Calculated properties

| Formula | Space group | System | Method | Remark | Mean electron mass [electron masses] | experiment |
|---|---|---|---|---|---|---|
| Sn$_{3}$Hf$_{2}$O$_{10}$ | No. 65 | - | PBE | - | 0.32 | - |
| LiH$_{2}$OCl | No. 63 | biaxially strained by -0.75% in the (100) plane | r2SCAN | - | 0.47 | - |
| SnCdCs$_{2}$Br$_{5}$Cl | No. 38 | - | PBEsol | - | 0.28 | - |
| Na$_{2}$H$_{3}$CO$_{4}$F | No. 11 | - | r2SCAN | - | 0.58 | - |
| PtZrS4 | - | sheet | PBEsol | doubtful | 0.53 | - |
| lanthanum yttrium oxide (LaYO$_{3}$) | No. 12 | biaxially strained by -2% in the (001) plane | PW91 | - | 1.37 | - |
| AgInCl4 | C2/m | - | LDA | - | 0.40 | - |
| CdZnGe$_{2}$O$_{6}$ | No. 146 | - | PBE | - | 0.19 | - |
| B3NP2 | P3m1 | -0.75% uniaxial strain along [11-20] | GFN1-xTB (tight binding) | - | 0.50 | - |
| KH2PO3S | Cm | +1% biaxial strain in the (010) plane, other dimensions held | PBEsol | - | 0.45 | - |
| SiO2 | Ima2 | +1.5% biaxial strain in the (001) plane | PBE+D3 | - | 0.60 | SiO2 (amorphous): electron mass = 0.5 m_e (film, tunnelling effective mass, thermally grown thin oxide, Fowler-Nordheim tunnelling) |
| Li2RhScO4 | P-3m1 | on the lattice of Li2RhAlO4 | PBEsol | - | 0.82 | - |